Computed values

Within rev-vdW-DF2, H2O* on Ir(111) is found to have a change in zero-point energy upon adsorption of 0.08 eV, a Bader charge on the adsorbate (net) of 0.09 e, an adsorbate-induced work function change, one adsorbate per 1.03 nm² of -0.58 eV and a largest harmonic frequency of the adsorbed species of 3607 cm^-1. Within rev-vdW-DF2, Si3H8 adsorbed on Co/Si-terminated CoSi(100) (remark: an adsorbate has partly split; some starts fell apart, so it may be short-lived) is found to have a change in zero-point energy upon adsorption of -0.02 eV, a Bader charge on the adsorbate (net) of 0.05 e, an adsorbate-induced work function change, one adsorbate per 1.17 nm² of -0.01 eV and a largest harmonic frequency of the adsorbed species of 2144 cm^-1. Within rev-vdW-DF2, SiCl2F2 adsorbed on C49 TiSi2(021) with Si termination (a < c < b setting) is found to have a change in zero-point energy upon adsorption of 0.02 eV, a Bader charge on the adsorbate (net) of -0.05 e, an adsorbate-induced work function change, one adsorbate per 1.36 nm² of 0.04 eV and a largest harmonic frequency of the adsorbed species of 939 cm^-1. Within rev-vdW-DF2, CH3CN adsorbed on the Ni/Si-terminated NiSi(111) surface is found to have a change in zero-point energy upon adsorption of 0.05 eV, a Bader charge on the adsorbate (net) of -2.14 e, an adsorbate-induced work function change, one adsorbate per 1.16 nm² of -0.18 eV and a largest harmonic frequency of the adsorbed species of 3002 cm^-1. SiO* on Rh(211) was studied in rev-vdW-DF2, where its change in zero-point energy upon adsorption equals 0.05 eV, its Bader charge on the adsorbate (net) equals 0.24 e, its adsorbate-induced work function change, one adsorbate per 1.07 nm² equals 0.27 eV and its largest harmonic frequency of the adsorbed species equals 889 cm^-1. atomic F adsorbed on Co(0001) was studied in rev-vdW-DF2, where its change in zero-point energy upon adsorption equals 0.04 eV, its Bader charge on the adsorbate (net) equals -0.68 e, its adsorbate-induced work function change, one adsorbate per 0.85 nm² equals 0.11 eV and its largest harmonic frequency of the adsorbed species equals 344 cm^-1. SiCl3CH3 adspecies on the Si termination of TaSi2(10-12) was studied in rev-vdW-DF2, where its change in zero-point energy upon adsorption equals 0.01 eV, its Bader charge on the adsorbate (net) equals -0.05 e, its adsorbate-induced work function change, one adsorbate per 1.53 nm² equals 0.03 eV and its largest harmonic frequency of the adsorbed species equals 3033 cm^-1. AlH2(CH3) adspecies on the Al termination of Al3Ti(110) was studied in rev-vdW-DF2, where its change in zero-point energy upon adsorption equals 0.07 eV, its Bader charge on the adsorbate (net) equals -1.06 e, its adsorbate-induced work function change, one adsorbate per 1.4 nm² equals 0.08 eV and its largest harmonic frequency of the adsorbed species equals 3016 cm^-1. Within rev-vdW-DF2, AlH2Cp adsorbed on Al/Sc-terminated Al3Sc(111) (remark: some starts fell apart, so it may be short-lived) is found to have a change in zero-point energy upon adsorption of 0 eV, an adsorbate-induced work function change, one adsorbate per 1.16 nm² of -0.31 eV and a largest harmonic frequency of the adsorbed species of 3129 cm^-1. MoF4* on Mo(110) was studied in rev-vdW-DF2, where its change in zero-point energy upon adsorption equals 0.05 eV, its Bader charge on the adsorbate (net) equals -1.40 e, its adsorbate-induced work function change, one adsorbate per 1.12 nm² equals 0.02 eV and its largest harmonic frequency of the adsorbed species equals 507 cm^-1. Within rev-vdW-DF2, Ir(Me-amd)(CO)2 adsorbed on Si-terminated IrSi(011) (axes b < a < c) (Me-amd: N,N'-dimethylacetamidinate) is found to have a change in zero-point energy upon adsorption of 0.04 eV, a Bader charge on the adsorbate (net) of -1.05 e, an adsorbate-induced work function change, one adsorbate per 1.57 nm² of -0.74 eV and a largest harmonic frequency of the adsorbed species of 3084 cm^-1. the cyclo-C(CH2CH3)CH2CH2CH2CH adsorption structure on Ru(10-11) was studied in rev-vdW-DF2, where its change in zero-point energy upon adsorption equals -0.09 eV, its Bader charge on the adsorbate (net) equals -0.26 e, its adsorbate-induced work function change, one adsorbate per 0.93 nm² equals -1.12 eV and its largest harmonic frequency of the adsorbed species equals 3016 cm^-1. adsorbed SiF2 on Si-terminated tetragonal WSi2(112) was studied in rev-vdW-DF2, where its change in zero-point energy upon adsorption equals 0.06 eV, its Bader charge on the adsorbate (net) equals -0.02 e, its adsorbate-induced work function change, one adsorbate per 1.24 nm² equals 0.33 eV and its largest harmonic frequency of the adsorbed species equals 840 cm^-1. Within rev-vdW-DF2, NH3 adsorbed on Mo/N-terminated β-Mo2N(001) (remark: the program warned about an electronic state) is found to have a change in zero-point energy upon adsorption of 0.11 eV, a Bader charge on the adsorbate (net) of 0.07 e, an adsorbate-induced work function change, one adsorbate per 1.08 nm² of -0.64 eV and a largest harmonic frequency of the adsorbed species of 3435 cm^-1. Within rev-vdW-DF2, CH2NH* on Cu(111) is found to have a change in zero-point energy upon adsorption of 0.06 eV, a Bader charge on the adsorbate (net) of 0.04 e, an adsorbate-induced work function change, one adsorbate per 0.9 nm² of -1.19 eV and a largest harmonic frequency of the adsorbed species of 3341 cm^-1. Within rev-vdW-DF2, HCN adspecies on the Al termination of Al3Ta(110) is found to have a change in zero-point energy upon adsorption of 0.04 eV, a Bader charge on the adsorbate (net) of -2.44 e, an adsorbate-induced work function change, one adsorbate per 1.4 nm² of 0.03 eV and a largest harmonic frequency of the adsorbed species of 2766 cm^-1.